DFT results

We ran PBEsol on HSE06 geometries on a vanadium-for-Ti substitution in tetragonal strontium titanium trioxide (charge -1, spin 1, about C1 symmetry, nucleus: V with 6 O at 1.96 to 2.03 Å, part of the defect and with the most spin) (remark: not checked against measurements; some of the distortion may be the host's own) and found that its quadrupole coupling constant e²qQ/h for ⁵¹V is 4.84 MHz.

We ran HSE06 on the complex formed by a P-for-Si substitution and a vanadium-for-Si substitution in 4H-carborundum (4H polytype, charge +1, spin 1/2, on the quasi-cubic site of Si and the quasi-cubic site of Si, about C1 symmetry, nucleus: V with 4 C at 1.95 to 2.00 Å, part of the defect and with the most spin) (remark: not checked against measurements) and found that its quadrupole coupling constant e²qQ/h for ⁵¹V is -5.94 MHz and its asymmetry parameter of the electric-field-gradient (EFG) tensor is 0.79.